First-principles data

- tetragonal intermetallic CoNi5Cu4 (space group P4/mmm, tetragonal), Zn incorporated on the Cu sublattice (site 2 of 2), doped with 25% zinc: DFT (LDA) DOS within ~0.4 eV of E_F 1.075 states/eV per atom, spin polarization ratio near the Fermi energy -21.21 %, total magnetic moment per cell 2.614 μ_B, maximum atom-resolved spin moment 1.588 μ_B
- monoclinic intermetallic Ca3Ag2Al9 (space group C2/m, monoclinic), Hg incorporated on the Al sublattice (8-fold site), substituted fraction x = 1/18: r2SCAN+SOC (remark: doubtful: it includes the strain energy of another functional's geometry) energy of substitution -0.25 eV
- cubic CeO2, C incorporated on the O sublattice, substituted fraction x = 1/32: DFT-HSE06 (remark: doubtful: it includes the strain energy of another functional's geometry) energy of substitution 9.17 eV
- rhombohedral scandium nitride Sc2N (space group R-3m, rhombohedral): WC DOS within ~0.4 eV of E_F 0.820 states/eV per atom
- trigonal intermetallic TiRu3Al2 (space group P-3m1, trigonal): PET-OMat-S (machine-learned potential) bulk elastic modulus 199 GPa
- monoclinic ordered SrAl0.75In0.25 (space group Pm, monoclinic): DFT-r2SCAN (remark: doubtful: the cell and its end members may not have kept one structure) energy relative to the composition-weighted average of SrAl and SrIn in their R-3m forms 8.280 meV/atom
- triclinic AuBr2I3K2 (space group P-1, triclinic): mBEEF (remark: doubtful: it includes the strain energy of another functional's geometry) E_form -1.08 eV/atom
- Pb3S2Te (space group P-1), Br substituting for Te, 1 in 4: DFT-r2SCAN energy of substitution -0.35 eV
- tetragonal AgAl3As2Se2 (space group P-4m2, tetragonal), Sn incorporated on the As sublattice, substituted fraction x = 1/8: r2SCAN+D3(BJ)-ATM (remark: doubtful) total magnetic moment per cell 0.333 μ_B, maximum atom-resolved spin moment 0.069 μ_B
- tetragonal intermetallic Nb3Mo9Al4 (space group P-4m2, tetragonal), neutral Mo on the Al site (next to 10 Mo and 2 Nb), simulation box of 32 atoms: DFT-r2SCAN DOS within ~0.4 eV of E_F 0.494 states/eV per atom
- epsilon-Au3In, (001) face, film 15.4 angstroms in thickness: optB88-vdW (remark: doubtful: it includes the strain energy of another functional's geometry) surface energy γ 0.73 J/m²
- rhombohedral Ba4BrHN2 (space group R-3m, rhombohedral), neutral vacant Ba site (6-fold site), simulation box of 32 atoms: DFT-r2SCAN total magnetic moment per cell 2 μ_B, maximum atom-resolved spin moment 0.635 μ_B